| Crystal | Symmetry | Theory | Modulus of elasticity in shear [GPa] | Young's modulus (Y) [GPa] |
|---|---|---|---|---|
| RbNaO (rubidium sodium oxide) | P4/nmm, no. 129 | r2SCAN | 18 | 47 |